Computed values

β-phase Si3N4 (0001) surface functionalized with chlorine at 6.0 atoms/nm² and NH at 6.0 groups/nm², etch step (*N)SiCl3 + HF(g) → *NH + SiCl3F(g) (HF breaking the last Si-N back bond; once the site has reacted with 2 HCl), 1.50 nm² cell by HSE06-D3(BJ)//r2SCAN+rVV10 with a ωB97M-V cluster correction (remark: r2SCAN+rVV10 missed its lab check on barriers; a higher saddle may lie on the way; includes the strain of a crowded layer) => activation barrier relative to the adsorbed reactants 0.93 eV, E_TS (relative to separated reactants) 0.72 eV, backward barrier from the surface-bound products 2.71 eV, effective barrier (largest energy rise from an earlier to a later state along the pathway, including desorption) 0.93 eV
α-cristobalite SiO2(101) surface with 4.9 single silanol groups per nm², gain peak (mostly the C-O stretch of CO bonded to Ru; the lower in wavenumber of 2 such) in the infrared difference spectrum (after less before, reacting groups only, field normal to the surface, 20 cm-1 line width) of the step Ru(chd)(CO)3 → Ru(chd)(CO)2* + CO (chd = 1,3-cyclohexadiene), 1.6 nm² cell by r2SCAN+rVV10 (remark: such values missed their lab check in r2SCAN+rVV10; the product may have lower forms) => harmonic frequency 1928 cm-1
bare diamond(100), with symmetric dimers (2×1), surface C atom (bonded to 3 C, and to O of the adsorbate; 0.1 Å above the adsorbate-free surface's top heavy atom) beside intact adsorbed MoO2Cl2, coverage 0.99 per nm² by r2SCAN on r2SCAN+rVV10 geometries (remark: partly dissociated, with a bond stretched by over 18%) => Bader effective charge of carbon in the ground state 0.57 e, Bader charge on core-ionised C, counting the hole's positive charge -0.41 e
wurtzite ZnO, O-site S paired with Zn-site Cu (S(O)–Cu(Zn)), charge 0, spin 1/2, about Cs symmetry, nucleus: O with 3 Zn at 1.94 Å and 1 Cu at 2.12 Å, 2.12 Å from the atom with the most spin by DD-PBE0 on HSE06 geometries (remark: rough, as it's sensitive to the k-mesh) => isotropic ¹⁷O hyperfine constant A_iso 2.08 MHz, axial component of the ¹⁷O hyperfine tensor, (A∥ − A_iso)/2 -1.29 MHz
surface dissociation of adsorbed N2 to 2 adsorbed N atoms on the aluminum-terminated (100) facet of NiAl by RPBE//rev-vdW-DF2 (remark: not checked against measurements) => ΔE of reaction with adsorbates at infinite separation -1.93 eV
beta-Ga2O3 (space group C2/m), Hf on Ga's site next to a vacancy of Ga, on the Ga site with 4 O neighbours at a mean 1.84 Å and the Ga site with 4 O neighbours at a mean 1.84 Å, net spin 2 μB at charge 0 and 1 μB at charge -1 by hybrid DFT (HSE06) (remark: it has rearranged away from the named sites; one charge is never the lowest (negative U); such values missed their lab check) => reorganization energy in charge state 0, from the optimized geometry of charge state -1 1.27 eV, electron–phonon coupling strength (Huang–Rhys factor) in charge state 0, from the geometry of charge state -1 33, effective mode energy in charge state 0, one-dimensional 0/-1 configuration coordinate 33 meV, reorganization energy in charge state -1, from the optimized geometry of charge state 0 1.27 eV, electron–phonon coupling strength (Huang–Rhys factor) in charge state -1, from the geometry of charge state 0 31, effective mode energy in charge state -1, one-dimensional 0/-1 configuration coordinate 36 meV
surface reaction CCO_ads → CO_ads + C_ads over Rh(100) by optB88-vdW//rev-vdW-DF2 (remark: not checked against measurements) => ΔE of reaction with adsorbates at infinite separation -1.02 eV
hydroxylated α-Al2O3(0001), with 15.3 bridging OH per nm², band of the O-H stretch of OH bonded to Mo (one mode per cell) at the reacting site after the step O-MoCl4* + H2O → O-MoCl3(OH)* + HCl (earlier: MoCl5 binds at O-H and loses Cl as HCl), 1.4 nm² cell by rev-vdW-DF2 (remark: not checked against measurements; the product may have lower forms) => IR intensity per cell with the field normal to the surface 0.2 km/mol
amorphous In-Zn mixed oxide with a molar In-to-Zn ratio of 1:5, Zn atom (neighbours O at 1.92, 2.01 and 2.03 Å; H at 1.66 Å; nearest metal Zn at 2.94 Å; 1.66 Å from the defect) at interstitial H (charge -1; as H on metal; nearest metals Zn at 1.7 Å, Zn at 1.8 Å, Zn at 2.2 Å, Zn at 2.7 Å and Zn at 2.7 Å) by HSE06 on r2SCAN geometries (remark: such values missed their lab check; a learned potential made the glass; usually not the lowest form at this charge) => ⁶⁷Zn quadrupole coupling constant (C_Q) 31.0 MHz, electric-field-gradient (EFG) asymmetry η 0.34
the aqueous cleavage of the Si-O bond of Si(CH3)2-O in the ring Si(CH3)2O(SiH2O) (a cluster model of a low-k organosilicate) by HF2⁻, 3 further explicit waters, etchant at 1 mol/L, associative path by PBE0-D3(BJ)/SMD//B3LYP-D4 (remark: this method missed its lab check) => effective activation Gibbs energy at 25 °C (maximum rise above the lowest preceding minimum, reactants included) 38.5 kJ mol⁻¹, log10 of the per-bond transition state theory rate in s⁻¹ at 25 °C in 1 M etchant 6.1
zinc-blende SiC, C-site Au (Au(C)), charge +1, no free-carrier scattering by HSE06 (partly with r2SCAN force constants) + T-matrix and Boltzmann transport (remark: the same calculation in r2SCAN missed its lab check on dopants that give free carriers; the defect's scattering is probably a little low; rough, as its electronic state depends on the k-points; the force constants are rough) => defect density threshold for 10% suppression of κ_ph at T = 300 K 2e+18 cm^-3, defect density threshold for 50% suppression of κ_ph at T = 300 K 2.7e+19 cm^-3
m-ZrO2, O-site vacancy paired with Zr-site Ge (V(O)–Ge(Zr)), charge +1, spin 1/2, on the O site with 3 Zr at a mean 2.09 Å, about C1 symmetry, nucleus: Ge with 4 O at 1.82 to 2.09 Å, part of the defect and with the most spin by hybrid DFT (HSE06) (remark: this charge is never the stable one) => ⁷³Ge quadrupolar coupling constant 26.6 MHz, EFG asymmetry (V_xx − V_yy)/V_zz 0.70, Voronoi spin population of the atom 0.476 electrons, s-projected spin magnetization within the atom's PAW sphere 0.248 electrons, net p-electron spin within the atom's projector augmented-wave sphere 0.121 electrons, d-orbital spin population in the atom's PAW sphere 0.004 electrons
reaction Hf(N(CH3)2)(NH3)(Cp)* → Hf(NH3)(Cp)* + N(CH3)2* on Hf/N-terminated HfN(100) by RPBE//rev-vdW-DF2 (remark: this method puts whole depositions too far uphill) => ΔE of reaction with adsorbates at infinite separation 0.02 eV
single Rh interstitial in amorphous SiOₓ, x = 1.5, charge 0, mean over cells by DD-PBE0 on r2SCAN geometries (remark: not checked against measurements; the glass is a bond-switching model) => diffusion barrier for 10 Å of travel starting at the global-minimum site 1.93 eV
TaN (space group P-62m, no. 189), Na diffusion via vacancies, on Ta's site, paired with a vacancy of Ta by optB86b-vdW on r2SCAN geometries (remark: the same calculation in r2SCAN missed its lab check; may not be converged with the cell's size) => E_a for diffusion at constant c_v 4.48 eV
oxygen vacancy in amorphous mixed In–Al oxide, metal ratio In:Al = 2:1, 10 sampled sites that can trap electrons, Fermi level at the conduction band minimum by HSE06 (relaxed in HSE06) (remark: a learned potential made the glass; not checked against measurements) => sites stable in the 0 charge state, as a share of all sites 50 %, sites stable in the +2 charge state, as a share of all sites 50 %
o-Hf0.5Zr0.5O2 (Pca2₁, polar) with 1.56% of O sites vacant and uncompensated, (111) film at -2% biaxial strain, one quasi-random Hf16Zr16O63 cell, lowest unconstrained path found for polarization reversal in 32 formula units by HSE06 on r2SCAN+rVV10 geometries (remark: not checked against measurements; a path that begins at a vacancy wasn't tried) => ferroelectric switching barrier 30.8 meV per formula unit
a single W adatom at a close-packed step of V(110) by transition-state theory on PBEsol (remark: the same calculation in r2SCAN+rVV10 missed its lab check on barriers; the adatom is metastable, as it's lower once it enters or rearranges the surface) => periphery-diffusion hopping rate per path along the foot of the step at 25 °C 5.5e+06 s⁻¹, periphery-diffusion hopping rate per path along the foot of the step at 100 °C 7e+07 s⁻¹, periphery-diffusion hopping rate per path along the foot of the step at 250 °C 1.3e+09 s⁻¹, periphery-diffusion hopping rate per path along the foot of the step at 400 °C 6.3e+09 s⁻¹
CH3OH* → CH3O* + H*, Ru(0001), 1.9 chd nm⁻² precoverage, 1.59 nm² cell, chd: 1,3-cyclohexadiene by RPBE//rev-vdW-DF2 (remark: any barrier to entering the layer is left out) => TS energy vs. gas-phase reactant 0.81 eV
Al2O3 layer on the (0001) surface of GaN, Ga atom (bonded to 3 N at 1.86 to 1.87 Å; 3.2 Å from the defect's centre; 1.4 Å into the GaN from the interface at the Ga face (0001) of GaN) at an O vacancy with added 2 H (charge +4; 1.7 Å into the amorphous Al2O3 from the interface at the Ga face (0001) of GaN) in a stack by HSE06 ΔSCF (remark: atoms' shifts narrowly missed their lab check; one small model of the interface; the glass has partly ordered; includes a wider rearrangement of the stack; the passivant doesn't stay bonded at the defect) => Ga 2p chemical shift relative to the same atom in the absence of the defect 2.05 eV
silicon-rich hydrogenated amorphous silicon nitride (SiN:H) with 13% H (modelled as Si52N56H16), reaction Si-Si + NH3 → Si-NH2 + H-Si of one molecule with one Si-Si bond, at one 2.34 Å bond picked as typical, with the attacked Si bonded to 3 N and 1 Si, and the leaving Si to 2 N and 2 Si at angles of 98°, 118° and 121° to the bond, before the molecule comes by r2SCAN+rVV10 (remark: the glass is a bond-switching model) => Bader effective charge of the Si being attacked 2.14 e, Bader charge of the leaving silicon 1.75 e
adsorbate-free anatase TiO2(101), ordered monolayer of C6H6O (R-OH → RO* + H*, R = phenyl, H* on a surface anion), 3.45 molecules per nm², 2 per cell by BEEF-vdW on rev-vdW-DF2 geometries (remark: not checked against measurements) => reaction energy per molecule relative to the uncoated surface and gas-phase molecules (negative = favorable) -0.97 eV
HfZrO4 (space group Pc, no. 7), Hf-site Si paired with Zr-site Al (Si(Hf)–Al(Zr)), polar orthorhombic phase, Hf and Zr in alternate (001) planes, charge 0, spin 1/2, about C1 symmetry, nucleus: O with 1 Si at 1.79 Å, 1 Zr at 2.50 Å and 1 Hf at 2.74 Å, with the most spin by DD-PBE0 on HSE06 geometries (remark: a lower, rearranged state exists) => isotropic ¹⁷O hyperfine constant A_iso -45.4 MHz, axial component of the ¹⁷O hyperfine tensor, (A∥ − A_iso)/2 -112 MHz, ¹⁷O quadrupole coupling constant -10.9 MHz, Voronoi spin population of the atom 0.716 electrons
cluster of 6 Sn atoms on Mo(110) precovered with 0.5 ML of O at threefold sites in a (2×1) pattern, lowest heaped or upright form by r2SCAN+rVV10 => shortest Sn-Sn internuclear distance in the cluster 2.90 angstrom, closest contact with a surface O atom 2.32 angstrom, total Bader charge of the cluster 1.37 e, net Hirshfeld spin moment of the cluster 0.0 Bohr magnetons, cluster–support adhesion energy, E_adh (gas-phase cluster fixed in the adsorbed geometry as reference, positive for binding) 10.27 eV
zinc-blende GaSb, interstitial H atom paired with a Sb-site vacancy (H(i)–V(Sb)), charge 0, atom: Sb with 4 Ga at 2.61 to 2.69 Å, 4.4 Å from the defect by r2SCAN ΔSCF (remark: such values missed their lab check, which had only other elements; one k-point can split like atoms by about 0.3 eV) => Sb 3d core-electron binding energy shift (ΔCEBE) relative to the pristine lattice 0.13 eV, initial-state Sb 3d binding-energy shift with respect to the pristine crystal 0.14 eV, ΔE_B(Sb 3d) due to final-state effects (vs. the pristine host) -0.01 eV
amorphous In-Ga-Zn-O (In:Ga:Zn = 10:1:1), In atom (bonded to 5 O at 2.06 to 2.17 Å), defect-free, quenched sample 5 by HSE06 on r2SCAN geometries (remark: such values missed their lab check, which had only other elements; a learned potential made the glass; the sign means little, as η is near 1) => indium-115 quadrupolar coupling C_Q -236 MHz
gaseous RhBr(CO)3, name: bromotricarbonylrhodium by G0W0@ωB97X-D3(BJ)//ωB97X-D3(BJ) (remark: not checked against measurements) => binding energy of occupied level 13 counted down from the HOMO, degenerate levels counted once 20.3 eV, binding energy of occupied level 14 counted down from the HOMO, degenerate levels counted once 22.8 eV, binding energy of occupied level 15 counted down from the HOMO, degenerate levels counted once 36.1 eV
InAl3P4 (space group P-43m), Co on In's site, an ordered alloy by hybrid DFT (HSE06) (remark: this method missed its lab check on levels) => luminescence band width at 300 K for capture of an electron by the defect with charge 0 0.26 eV
polar orthorhombic (Pca21) HfO2 with Nd on 6.25% of the cation sites and compensating vacancies on 1.56% of the O sites, (001) film at 0% biaxial strain, one quasi-random Hf30Nd2O63 cell, single domain, axis 1 the long one and 3 along the polarization as counted from fluorite by DFT (PBEsol) (remark: not checked against measurements) => 33 component of the piezoelectric stress tensor e -1.41 C/m2, 31 component of the piezoelectric stress tensor e -1.47 C/m2, 32 component of the piezoelectric stress tensor e -1.43 C/m2, 15 component of the piezoelectric stress tensor e -0.24 C/m2, 24 component of the piezoelectric stress tensor e 0.64 C/m2
Sc,V co-doped antipolar orthorhombic Pbca ZrO2 with 9.38% Sc and 9.38% V on the cation sites, stress-free, one quasi-random Zr26Sc3V3O64 cell by r2SCAN+rVV10 => average effective coordination number of O 3.3, average first-shell bond length of O 2.105 angstrom
SiCl2F2 bound to the Si-terminated (210) face of HfSi (unit cell with b < c < a) by rev-vdW-DF2 => ΔZPVE on adsorption 0.02 eV, q_Bader(ads) -0.10 e, adsorption-induced work function shift Δφ for a surface area of 1.07 nm² per adsorbate -0.20 eV, highest-frequency harmonic mode of the adsorbate 949 cm-1
Mg3CdTe4 (space group P-43m, no. 215), interstitial P atom (P(i)), an ordered alloy by r2SCAN+rVV10 => Q_Bader(P), q = +1 -0.38 e, Q_Bader(P), q = -1 -1.17 e